DFT results

r2SCAN-D4//ωB97X-D3(BJ) predicts that the gas-phase dissociative electron attachment e⁻ + mmp → Me2CO + CH2OMe⁻ (rearranged) (parent molecule: 1-methoxy-2-methyl-2-propoxyl radical) (remark: not checked against measurements) has a reaction threshold energy from thermochemistry at 0 K of -1.68 eV. PBE0-D3(BJ)//ωB97X-D3(BJ) predicts that the SnH + Cl⁺ + 2e⁻ channel in the electron ionization of gas-phase SnHCl (remark: not checked against measurements) has a reaction threshold energy from thermochemistry at 0 K of 16.81 eV. PBE0-D3(BJ)//ωB97X-D3(BJ) predicts that the gas-phase dissociative ionization e⁻ + CF3CH2I → CF3⁺ + CH2I + 2 e⁻ (parent molecule: 1,1,1-trifluoro-2-iodoethane) has a reaction threshold energy from thermochemistry at 0 K of 13.00 eV. B2GP-PLYP-D3(BJ)//ωB97X-D3(BJ) gives the gas-phase dissociative electron attachment e⁻ + Mo(EtCp)(CO)2(NO) → Mo(EtCp)(CO)2 + NO⁻ (remark: not checked against measurements) a reaction threshold energy from thermochemistry at 0 K of 3.95 eV. CCSD(T)//ωB97X-D3(BJ) predicts that the dipolar dissociation (DD) channel e⁻ + GaF₂Cl → F⁻ + [GaFCl]⁺ + e⁻ (gas phase) (remark: not checked against measurements) has a reaction threshold energy from thermochemistry at 0 K of 10.55 eV. ωB97M-V//ωB97X-D3(BJ) gives the gas-phase ion-pair formation e⁻ + GaMe(iPr) → Ga(iPr)⁺ + CH3⁻ + e⁻ (remark: not checked against measurements) a reaction threshold energy from thermochemistry at 0 K of 8.41 eV. B2GP-PLYP-D3(BJ)//ωB97X-D3(BJ) predicts that the gas-phase dissociative ionization e⁻ + Zr(OMe)4(NH3) → Zr(OMe)3(NH3)⁺ + OCH3 + 2 e⁻ (remark: not checked against measurements) has a reaction threshold energy from thermochemistry at 0 K of 9.11 eV. ωB97M-V//ωB97X-D3(BJ) predicts that the gas-phase dissociative ionization e⁻ + nPrCHO → CH2CHO⁺ (rearranged) + C2H5 + 2 e⁻ (parent molecule: butanal) has a reaction threshold energy from thermochemistry at 0 K of 12.50 eV. PBE0-D3(BJ)//ωB97X-D3(BJ) gives dissociative electron attachment to gas-phase Rh(CO)(NH₃) producing Rh(NH₃)⁻ and CO (remark: not checked against measurements) a reaction threshold energy from thermochemistry at 0 K of 2.46 eV. r2SCAN-D4//ωB97X-D3(BJ) predicts that the dissociative (e,2e) reaction of gas-phase TaO leading to O⁺ and atomic Ta (remark: not checked against measurements; includes a large, rough spin-orbit shift; an atom's spin-orbit lowering may be too small) has a reaction threshold energy from thermochemistry at 0 K of 21.84 eV. PBE0-D3(BJ)//ωB97X-D3(BJ) gives the gas-phase dissociative ionization e⁻ + AlBr3(NCMe) → AlBr2(NCMe) + Br⁺ + 2 e⁻ (NCMe: acetonitrile) (remark: not checked against measurements) a reaction threshold energy from thermochemistry at 0 K of 16.17 eV. r2SCAN-D4//ωB97X-D3(BJ) gives the dipolar dissociation (DD) channel e⁻ + BeF₂ → F⁻ + [BeF]⁺ + e⁻ (gas phase) (remark: not checked against measurements) a reaction threshold energy from thermochemistry at 0 K of 12.84 eV. ωB97M-V//ωB97X-D3(BJ) gives the TaHF + F⁺ + 2e⁻ channel in the electron ionization of gas-phase TaHF₂ (remark: not checked against measurements; a ground state's spin is unsure) a reaction threshold energy from thermochemistry at 0 K of 24.37 eV. CCSD(T)//ωB97X-D3(BJ) gives the gas-phase dissociative electron attachment e⁻ + Ru(OMe) → Ru + OCH3⁻ (remark: not checked against measurements; an atom's spin-orbit lowering may be too small) a reaction threshold energy from thermochemistry at 0 K of 1.25 eV. B2GP-PLYP-D3(BJ)//ωB97X-D3(BJ) predicts that the gas-phase dissociative electron attachment e⁻ + ZnEt(SiMe3) → Zn(SiMe3) + C2H5⁻ (remark: not checked against measurements) has a reaction threshold energy from thermochemistry at 0 K of 2.96 eV. r2SCAN-D4//ωB97X-D3(BJ) predicts that the gas-phase dissociative electron attachment e⁻ + GaCl2(OiPr) → GaCl2 + OiPr⁻ (remark: not checked against measurements) has a reaction threshold energy from thermochemistry at 0 K of 1.85 eV. B2GP-PLYP-D3(BJ)//ωB97X-D3(BJ) gives the W(CO)₄(NH₃)⁻ + CO⁺ ion-pair channel of gas-phase W(CO)₅(NH₃) under electron impact (remark: not checked against measurements) a reaction threshold energy from thermochemistry at 0 K of 14.67 eV. B2GP-PLYP-D3(BJ)//ωB97X-D3(BJ) predicts that the gas-phase dissociative electron attachment e⁻ + Ti(NMe2)4 → Ti(NMe2)3 + NMe2⁻ (remark: not checked against measurements) has a reaction threshold energy from thermochemistry at 0 K of 3.17 eV. B2GP-PLYP-D3(BJ)//ωB97X-D3(BJ) gives the dipolar dissociation (DD) channel e⁻ + WF₅(NH₂) → F⁻ + [WF₄(NH₂)]⁺ + e⁻ (gas phase) (remark: not checked against measurements) a reaction threshold energy from thermochemistry at 0 K of 9.49 eV. PBE0-D3(BJ)//ωB97X-D3(BJ) gives the gas-phase dissociative electron attachment e⁻ + B(tBu)Cl2 → B(tBu)Cl⁻ + Cl (remark: not checked against measurements) a reaction threshold energy from thermochemistry at 0 K of 4.63 eV. PBE0-D3(BJ)//ωB97X-D3(BJ) predicts that the gas-phase ion-pair formation e⁻ + SnCl2(OMe2) → SnCl2⁻ + Me2O⁺ + e⁻ (remark: not checked against measurements) has a reaction threshold energy from thermochemistry at 0 K of 8.68 eV. PBE0-D3(BJ)//ωB97X-D3(BJ) predicts that the gas-phase dissociative electron attachment e⁻ + BCl(NMe2) → B(NMe2) + Cl⁻ (remark: not checked against measurements) has a reaction threshold energy from thermochemistry at 0 K of 0.51 eV. B2GP-PLYP-D3(BJ)//ωB97X-D3(BJ) gives the dipolar dissociation (DD) channel e⁻ + TaCl₄(OCH₂CF₃) → Cl⁻ + [TaCl₃(OCH₂CF₃)]⁺ + e⁻ (gas phase) (remark: not checked against measurements) a reaction threshold energy from thermochemistry at 0 K of 7.01 eV. B2GP-PLYP-D3(BJ)//ωB97X-D3(BJ) predicts that electron-induced heterolytic cleavage of gas-phase Co(SiH₃) into the Co cation and the SiH₃ anion (remark: not checked against measurements) has a reaction threshold energy from thermochemistry at 0 K of 8.68 eV. r2SCAN-D4//ωB97X-D3(BJ) gives the gas-phase dissociative electron attachment e⁻ + CH2FCF2 → C2HF3 + H⁻ (parent molecule: 1,1,2-trifluoroethyl radical) (remark: not checked against measurements) a reaction threshold energy from thermochemistry at 0 K of 1.29 eV. PBE0-D3(BJ)//ωB97X-D3(BJ) predicts that dissociative electron attachment to gas-phase NiCl₂(NH₃) producing NiCl₂⁻ and NH₃ (remark: not checked against measurements) has a reaction threshold energy from thermochemistry at 0 K of -1.63 eV. CCSD(T)//ωB97X-D3(BJ) predicts that gas-phase negative ion formation via e⁻ + BH₂(OH) → BH(OH) + H⁻ (remark: not checked against measurements) has a reaction threshold energy from thermochemistry at 0 K of 3.70 eV. ωB97M-V//ωB97X-D3(BJ) gives the Ti(NH₂) + Cl⁺ + 2e⁻ channel in the electron ionization of gas-phase TiCl(NH₂) (remark: not checked against measurements) a reaction threshold energy from thermochemistry at 0 K of 18.07 eV. B2GP-PLYP-D3(BJ)//ωB97X-D3(BJ) predicts that the gas-phase dissociative electron attachment e⁻ + CH3CF3 → CF3 + CH3⁻ (parent molecule: 1,1,1-trifluoroethane) (remark: not checked against measurements) has a reaction threshold energy from thermochemistry at 0 K of 4.31 eV. ωB97M-V//ωB97X-D3(BJ) predicts that the gas-phase dissociative ionization e⁻ + InBr3(thf) → InBr3 + THF⁺ + 2 e⁻ (thf: tetrahydrofuran) (remark: not checked against measurements) has a reaction threshold energy from thermochemistry at 0 K of 10.35 eV. ωB97M-V//ωB97X-D3(BJ) predicts that the gas-phase dissociative electron attachment e⁻ + AlH2(OEt) → AlH(OEt)⁻ + H (remark: not checked against measurements) has a reaction threshold energy from thermochemistry at 0 K of 2.42 eV. PBE0-D3(BJ)//ωB97X-D3(BJ) gives the gas-phase ion-pair formation e⁻ + MoSF2 → MoF2⁺ + S⁻ + e⁻ (remark: not checked against measurements) a reaction threshold energy from thermochemistry at 0 K of 11.29 eV.